β-Ga2O3 (C2/m) with Ti on 2.5% of the Ga sites (9.5×10²⁰ cm⁻³), periodic array of neutral dopants, site beside 6 O, at the undoped r2SCAN lattice, no spin-orbit coupling | TASK on r2SCAN geometries (remark: not checked against measurements) | shift of the valence band edge on doping (aligned at the host's cores) -0.009 eV | spectral weight kept by the valence band edge 99 % | share of the valence band edge on Ti 0.1 % | spin splitting of the valence band edge (minority minus majority) -0.004 eV | shift of the conduction band edge on doping (aligned at the host's cores) 0.080 eV | spectral weight kept by the conduction band edge 95 %
As-substituted 3C-SiC (F-43m) at a doping level of 3.0×10²¹ atoms/cm³ (6.25% of C lattice positions), periodic dopants in charge state q = 0, undoped lattice parameters from r2SCAN, w/o SOC | TASK on r2SCAN geometries (remark: not checked against measurements) | shift of the valence band edge on doping (aligned at the host's cores) 0.153 eV | spectral weight kept by the valence band edge 84 % | share of the valence band edge on As 14 % | shift of the conduction band edge on doping (aligned at the host's cores) -0.255 eV | spectral weight kept by the conduction band edge 98 % | share of the conduction band edge on As 4.2 %
4H-SiC (space group P6₃mc) in which Al replaces 6.25% of the Si atoms (3.0×10²¹ cm⁻³), neutral dopants periodically arranged on hexagonal sites (4 C neighbors, symmetry 3m), undoped lattice constants from r2SCAN, SOC omitted | TASK on r2SCAN geometries (remark: not checked against measurements; another form is close in energy, and other methods may prefer it) | shift of the valence band edge on doping (aligned at the host's cores) 0.218 eV | spectral weight kept by the valence band edge 78 % | share of the valence band edge on Al 5.4 % | shift of the conduction band edge on doping (aligned at the host's cores) 0.140 eV | spectral weight kept by the conduction band edge 99 % | share of the conduction band edge on Al 1.5 %
Si3Ge in the P-4m2 structure with 12.5% As occupancy of the Ge sublattice (1.5×10²¹ cm⁻³), atomically ordered alloy, neutral dopants on a regular lattice, r2SCAN cell of the dopant-free crystal, SOC off | TASK on r2SCAN geometries (remark: not checked against measurements) | shift of the valence band edge on doping (aligned at the host's cores) -0.119 eV | spectral weight kept by the valence band edge 98 % | share of the valence band edge on As 2.9 % | shift of the conduction band edge on doping (aligned at the host's cores) -0.260 eV | spectral weight kept by the conduction band edge 92 % | share of the conduction band edge on As 9.3 %
Si3Ge in the P-4m2 structure with 4.17% Al occupancy of the Si sublattice (1.5×10²¹ cm⁻³), ordered alloy, periodic array of neutral dopants, site beside 2 Si and 2 Ge, at the undoped r2SCAN lattice, site symmetry mm2, no spin-orbit coupling | r²SCAN (remark: not checked against measurements; another form is close in energy, and other methods may prefer it) | shift of the valence band edge on doping (aligned at the host's cores) 0.181 eV | spectral weight kept by the valence band edge 94 % | share of the valence band edge on Al 3.8 % | shift of the conduction band edge on doping (aligned at the host's cores) 0.094 eV | spectral weight kept by the conduction band edge 98 % | share of the conduction band edge on Al 2.3 %
InP:Cd (F-43m, N_Cd = 6.1×10²⁰ cm⁻³, 3.12% of In sites), without spin-orbit coupling, r2SCAN+rVV10 cell size and shape kept as before doping, periodically spaced neutral dopants | LAK on r2SCAN geometries (remark: not checked against measurements) | shift of the valence band edge on doping (aligned at the host's cores) 0.085 eV | spectral weight kept by the valence band edge 96 % | share of the valence band edge on Cd 2.4 % | shift of the conduction band edge on doping (aligned at the host's cores) 0.059 eV | spectral weight kept by the conduction band edge 99 % | share of the conduction band edge on Cd 0.7 %
SiGe (F-43m) with Sb on 3.12% of the Si sites (7.3×10²⁰ cm⁻³), ordered alloy, periodic array of neutral dopants, at the undoped r2SCAN lattice, no spin-orbit coupling | r²SCAN (remark: not checked against measurements) | shift of the valence band edge on doping (aligned at the host's cores) -0.041 eV | spectral weight kept by the valence band edge 99 % | share of the valence band edge on Sb 2.8 % | shift of the conduction band edge on doping (aligned at the host's cores) -0.056 eV | spectral weight kept by the conduction band edge 98 % | share of the conduction band edge on Sb 4.6 %
tin-doped silicon (Fd-3m) with a substitutional dopant concentration of 9.2×10²⁰ cm⁻³ (1.85 at.%), periodic dopants in charge state q = 0, undoped lattice parameters from r2SCAN, w/o SOC | r²SCAN (remark: not checked against measurements) | shift of the valence band edge on doping (aligned at the host's cores) 0.062 eV | spectral weight kept by the valence band edge 95 % | share of the valence band edge on Sn 6.8 % | shift of the conduction band edge on doping (aligned at the host's cores) 0.003 eV | spectral weight kept by the conduction band edge 99 % | share of the conduction band edge on Sn 2.4 %
SiGe:Al (F-43m, N_Al = 8.7×10²⁰ cm⁻³, 3.7% of Ge sites), atomically ordered alloy, neutral dopants on a regular lattice, r2SCAN cell of the dopant-free crystal, SOC off | r²SCAN (remark: not checked against measurements) | shift of the valence band edge on doping (aligned at the host's cores) 0.121 eV | spectral weight kept by the valence band edge 94 % | share of the valence band edge on Al 2.9 % | shift of the conduction band edge on doping (aligned at the host's cores) 0.061 eV | spectral weight kept by the conduction band edge 99 % | share of the conduction band edge on Al 1.1 %
InGaZnO4 (R3m) with Be on 11.1% of the Zn sites (1.4×10²¹ cm⁻³), crystal with Ga and Zn in separate layers, periodic array of neutral dopants, at the undoped r2SCAN lattice, no spin-orbit coupling | TASK on r2SCAN geometries (remark: not checked against measurements) | shift of the valence band edge on doping (aligned at the host's cores) -0.076 eV | spectral weight kept by the valence band edge 83 % | share of the valence band edge on Be 0.1 % | shift of the conduction band edge on doping (aligned at the host's cores) 0.010 eV | spectral weight kept by the conduction band edge 99 % | share of the conduction band edge on Be 0.5 %
SnO2 (P42/mnm) with a substitutional tantalum concentration of 1.7×10²¹ cm⁻³ (6.25% of the tin positions), periodic dopants in charge state q = 0, undoped lattice parameters from r2SCAN, w/o SOC | LAK on r2SCAN geometries (remark: not checked against measurements; dopant states pin the Fermi level, so the carrier count is an estimate) | shift of the valence band edge on doping (aligned at the host's cores) -0.057 eV | spectral weight kept by the valence band edge 99 % | share of the valence band edge on Ta 0.0 % | shift of the conduction band edge on doping (aligned at the host's cores) 0.111 eV | spectral weight kept by the conduction band edge 95 % | share of the conduction band edge on Ta 1.9 %
InAs (F-43m) with 6.25% of the In atoms replaced by Tl (1.1×10²¹ cm⁻³), without spin-orbit coupling, r2SCAN+rVV10 cell size and shape kept as before doping, periodically spaced neutral dopants | HSE06 on r2SCAN geometries (remark: not checked against measurements) | shift of the valence band edge on doping (aligned at the host's cores) 0.030 eV | spectral weight kept by the valence band edge 99 % | share of the valence band edge on Tl 1.9 % | shift of the conduction band edge on doping (aligned at the host's cores) -0.070 eV | spectral weight kept by the conduction band edge 99 % | share of the conduction band edge on Tl 4.3 %